First-principles data

PET-OMAD-S (machine-learned potential) run on TaWMoRu in No. 216 finished: bulk modulus K = 268 GPa
DFT (PBEsol) run on Nb2NiSi2 in No. 71 finished: bulk modulus K = 216 GPa
DFT (PBEsol) run on TaZn3 in P-6m2 finished: bulk modulus K = 122 GPa
MACE-MPA-0 (machine-learned potential) run on Pd4CuAuSn4 in No. 12 finished: bulk modulus K = 85 GPa
DFT (PBEsol) run on CsMgAgTe2 in No. 67 finished: bulk modulus K = 17 GPa
DFT (PBEsol) run on In3Ga3As4P2 in No. 156 finished: bulk modulus K = 64 GPa
DFT (PBEsol) run on Hg2Cd2Se3Te in P-4m2 finished: bulk modulus K = 49 GPa
DFT-LDA run on LiMgIrSn in No. 216 finished: bulk modulus K = 119 GPa
HSE06+D3(BJ) run on ZrTiPtS6 in No. 156 finished: bulk modulus K = 53 GPa
SevenNet-l3i5 (machine-learned potential) run on Ni2SnIn in No. 123 finished: bulk modulus K = 103 GPa
DFT (PBEsol) run on PdCuSb2 in No. 164 finished: bulk modulus K = 105 GPa
MACE-MPA-0 (machine-learned potential) run on CsLiMgTe2 in No. 12 finished: bulk modulus K = 19 GPa